gas-phase electron-impact dissociative ionization C₂F₃Br + e⁻ → F⁺ + CFBrCF + 2e⁻, parent molecule: bromotrifluoroethylene by PBE0-D3(BJ)//ωB97X-D3(BJ) → thermochemical threshold at 0 K 22.74 eV
low-density a-InGaZnO₄ (ρ = 4.75 g/cm³), O atom (of a hydroxyl; neighbours Ga at 1.87 Å (which has 4 O), In at 2.19 Å (6 O), In at 2.60 Å (5 O); H at 0.993 Å; 0.99 Å from the defect) at interstitial H (charge +1; as a hydroxyl; nearest metals Ga at 2.3 Å, Ga at 2.6 Å, In at 2.7 Å, Ga at 2.9 Å and Ga at 3.1 Å) by r2SCAN ΔSCF (remark: a learned potential made the glass; includes a lasting rearrangement of the glass; without the cell's charged background, about 0.2 eV higher per unit of positive charge) → O 1s chemical shift in binding energy, referenced to the average of all O sites in the defect-free film 1.76 eV
amorphous Ga₂O₃, O atom (bonded to 3 Ga; 3.05 Å from the defect) at interstitial H (charge +1; as a hydroxyl; nearest metals Ga at 2.5 Å, Ga at 2.6 Å, Ga at 2.6 Å, Ga at 3.2 Å and Ga at 3.3 Å) by LAK on r2SCAN geometries (remark: such values missed their lab check; a learned potential made the glass) → ¹⁷O NMR quadrupolar coupling parameter C_Q 4.43 MHz
ScF3(100) at its sixfold site, reaction Sc* + 3 F* + Hacac(g) → Sc vacancy + ScF2(acac)(g) + HF(g) at a top Sc atom (originally bonded to 6 F), 1.62 nm² cell by RPBE//r2SCAN+rVV10 (remark: r2SCAN+rVV10 missed its lab check on which materials etch; includes a rearrangement of the surface; the vacancy's form may be peculiar to r2SCAN+rVV10) → overall reaction energy, normalized per atom removed 3.53 eV
amorphous HfO₂ with 6.7 OH/nm², reaction O-H* + HfCp(NMe2)3 → O-Hf(C5H5)(NMe2)2* + HNMe2 (HfCp(NMe2)3 = (cyclopentadienyl)tris(dimethylamido)hafnium) at a full inhibitor layer of trichloro(propyl)silane (bound by Si(nPr)Cl3 + H* → SiC3H7Cl2* + HCl; 2.5 per nm²), slab cell with a surface area of 1.19 nm² by r2SCAN+rVV10 (remark: a spectator ligand has slipped on or left its metal; an unconfirmed saddle; one patch of a glass that a learned potential made) → transition-state H–N distance (reacting atoms) 1.31 Å, transition-state Hf–O distance (reacting atoms) 2.12 Å, transition-state O–H distance (reacting atoms) 1.20 Å, transition-state Hf–N distance (reacting atoms) 2.29 Å
polar Pca2₁ phase of Hf₀.₅Zr₀.₅O₂ with 6.25 cat.% Si, in-plane cell vectors of the polar phase's (001) plane scaled by 0% biaxial strain, own orientation of lowest energy, one special quasi-random Hf₁₅Zr₁₅Si₂O₆₄ cell by r2SCAN+rVV10 → average effective coordination number of Si 4.8, mean bond length of silicon atoms 1.736 Å, average effective coordination number of Hf 6.4, mean bond length of hafnium atoms 2.114 Å, average effective coordination number of Zr 6.5, mean bond length of zirconium atoms 2.132 Å
(2,4-dimethylpentadienyl)(ethylcyclopentadienyl)ruthenium adsorbed on 4H-SiC(0001), with one OH on each top Si atom, molecular adsorption, coverage 1.02 nm⁻² by HSE06-D3//r2SCAN+rVV10 (remark: not checked against measurements; an idealized termination) → ΔE_ads (negative means binding) -0.79 eV
W native oxide, modeled as a-WO₃ with 4.1 OH/nm², bis(ethylcyclopentadienyl)ruthenium adsorbed on a full inhibitor layer of (dimethylamino)trimethylsilane (bound by SiMe3(NMe2) + H* → SiC3H9* + C2H7N; 2.7 per nm²), slab cell with a surface area of 1.46 nm² by optB88-vdW//r2SCAN+rVV10 (remark: not checked against measurements; one patch of a glass that a learned potential made) → energy change on adsorption of the intact molecule (negative if bound) -0.88 eV